Simulation summary

Q: What does optB88-vdW give for WNbS2Se2 in P3m1?
A: The elastic constant C33 is 56.14 GPa, the elastic constant C44 is 10.30 GPa and the Poisson's ratio (Hill average) is 0.264.

Q: What does PBEsol give for MnCoNi in P3m1 (+1.5% biaxial strain in the (0001) plane) (remark: doubtful)?
A: The energy relative to the unstrained cell is 7.681 meV/atom.